DFT results

r2SCAN+SOC run on MoNiAs (P-62m), Pb atom occupying an As lattice site (3-fold site), 1/9 substitution finished: density of states within about 0.4 eV of the Fermi energy = 0.694 states/eV per atom
optB88-vdW run on D024 TiPt3 (remark: doubtful: the average over energy may be far from the value at the Fermi level itself, and can even change the other way) finished: density of states within about 0.4 eV of the Fermi energy = 0.601 states/eV per atom
PBEsol+D3 run on ordered BaInAs0.5P0.5 (Pmn21) finished: density of states within about 0.4 eV of the Fermi energy = 0.237 states/eV per atom
r2SCAN+D3(BJ) run on Sr8MgIn2 (Immm) finished: density of states within about 0.4 eV of the Fermi energy = 0.783 states/eV per atom
r2SCAN+D3(BJ) run on ordered Hf0.5Ti0.5WO4 (Imm2), N atom occupying an O lattice site (site 1 of 4), with 3.12% nitrogen (remark: doubtful: the average over energy may be far from the value at the Fermi level itself, and can even change the other way) finished: density of states within about 0.4 eV of the Fermi energy = 0.384 states/eV per atom
r2SCAN+D3(BJ) run on Hf3ZrC2N2 (R3m), O substituting for C (next to 3 Hf and 3 Zr), 1 in 8 finished: density of states within about 0.4 eV of the Fermi energy = 0.243 states/eV per atom
DFT (r2SCAN) run on NbSi (P213) finished: density of states within about 0.4 eV of the Fermi energy = 0.451 states/eV per atom
DFT (PBEsol) run on Fe3Pt5Co2 (P2/m) finished: density of states within about 0.4 eV of the Fermi energy = 0.937 states/eV per atom, electron spin polarization in an energy window around E_F = -45.69 %, maximum local spin moment = 2.937 Bohr magnetons
hybrid DFT (HSE06) run on SrGa3Al4 (P4/mmm), Ge atom occupying an Al lattice site, 1/16 substitution finished: density of states within about 0.4 eV of the Fermi energy = 0.231 states/eV per atom
r2SCAN+rVV10 run on NbW2MoS8 (Pmm2), neutral W vacancy (site 1 of 2), simulation box of 24 atoms finished: density of states within about 0.4 eV of the Fermi energy = 0.532 states/eV per atom
HSE03 run on ordered ScSe0.5S0.5 (P63/mmc), neutral Sc vacancy, simulation box of 32 atoms (remark: doubtful: the average over energy may be far from the value at the Fermi level itself, and can even change the other way) finished: density of states within about 0.4 eV of the Fermi energy = 0.343 states/eV per atom
HSE12s run on Au3Ag7In2 (P3m1), neutral In vacancy (next to 3 Ag, 3 Au and 6 In), simulation box of 48 atoms finished: density of states within about 0.4 eV of the Fermi energy = 0.251 states/eV per atom
hybrid DFT (HSE06) run on Ca2PtAl3 (P63/mmc), neutral Pt vacancy, simulation box of 36 atoms finished: density of states within about 0.4 eV of the Fermi energy = 0.303 states/eV per atom
rMS-RPBEl run on Sc6As2PSb2Bi (C2/m) finished: density of states within about 0.4 eV of the Fermi energy = 0.221 states/eV per atom
DFT (r2SCAN) run on ordered MgZn1.5Cd0.5Hf (Fmmm) finished: density of states within about 0.4 eV of the Fermi energy = 0.363 states/eV per atom, enthalpy of mixing ΔH_mix from the P4/mmm end members MgHfZn2 and MgHfCd2 = 26.47 meV/atom
TM run on ordered Ta0.5Nb0.5W2Mo5 (P4/mmm) finished: density of states within about 0.4 eV of the Fermi energy = 0.488 states/eV per atom, enthalpy of mixing ΔH_mix from the I4/mmm end members NbW2Mo5 and TaW2Mo5 = -0.175 meV/atom
r2SCAN+rVV10 run on TiNb2Sb (P42/mmc), In atom occupying a Sb lattice site, 1/8 substitution finished: density of states within about 0.4 eV of the Fermi energy = 1.051 states/eV per atom
DFT (PBEsol) run on U3Ga5 (Cmmm), Ge atom occupying a Ga lattice site (site 2 of 3), with 5% germanium finished: density of states within about 0.4 eV of the Fermi energy = 1.556 states/eV per atom
DFT (r2SCAN) run on Ir13AuRh2 (C2), two widely spaced dopants finished: density of states within about 0.4 eV of the Fermi energy = 0.936 states/eV per atom
r2SCAN+SOC run on ordered Hf0.5Ti0.5WSi2 (Pm), Al atom occupying a Si lattice site (site 1 of 4), 1/16 substitution finished: density of states within about 0.4 eV of the Fermi energy = 0.464 states/eV per atom
DFT (PBEsol) run on VPd3 (Pm-3m), Fe atom occupying a vanadium lattice site, 1/8 substitution finished: density of states within about 0.4 eV of the Fermi energy = 1.017 states/eV per atom, electron spin polarization in an energy window around E_F = 49.83 %, maximum local spin moment = 3.371 Bohr magnetons
r2SCAN-L run on Hf2NiSi3 (Fmmm), neutral Si-on-Ni antisite, simulation box of 36 atoms finished: density of states within about 0.4 eV of the Fermi energy = 0.327 states/eV per atom
DFT (r2SCAN) run on ZrTi2Te6 (P-31m) finished: density of states within about 0.4 eV of the Fermi energy = 0.442 states/eV per atom
hybrid DFT (HSE06) run on La2ScIr4Ga3 (C222), Y atom occupying a La lattice site, 1/6 substitution finished: density of states within about 0.4 eV of the Fermi energy = 0.414 states/eV per atom
HSE12s run on Mn3Si4 (I4/mmm) finished: density of states within about 0.4 eV of the Fermi energy = 0.236 states/eV per atom, electron spin polarization in an energy window around E_F = -34.37 %, maximum local spin moment = 2.985 Bohr magnetons
DFT (PBEsol) run on Ba5NbN4F2 (Amm2) finished: density of states within about 0.4 eV of the Fermi energy = 0.249 states/eV per atom
WC run on La5Zn2Sn (I4/mcm), Cu atom occupying a Zn lattice site, 1/8 substitution finished: density of states within about 0.4 eV of the Fermi energy = 1.254 states/eV per atom
rVV10 run on TaW3Se6Te2 (Pmm2), Bi substituting for Se (site 1 of 3), 8.33% Bi finished: density of states within about 0.4 eV of the Fermi energy = 0.482 states/eV per atom
BEEF-vdW run on In3Ga3P2Sb4 (Cm) finished: density of states within about 0.4 eV of the Fermi energy = 0.116 states/eV per atom
DFT (PBEsol) run on VW4CrN6 (P3m1), Cu atom occupying a Cr lattice site, 1/4 substitution finished: density of states within about 0.4 eV of the Fermi energy = 0.486 states/eV per atom, electron spin polarization in an energy window around E_F = 1.39 %, total magnetization of the cell = 2.2 Bohr magnetons, maximum local spin moment = 0.602 Bohr magnetons
rev-vdW-DF2 run on Ni3GeS4 (I-42m), Sb substituting for Ni (site 1 of 2), 1 in 12 finished: density of states within about 0.4 eV of the Fermi energy = 0.703 states/eV per atom
DFT (PBEsol) run on Zr3Ti3GeSi2 (P31m) finished: density of states within about 0.4 eV of the Fermi energy = 0.777 states/eV per atom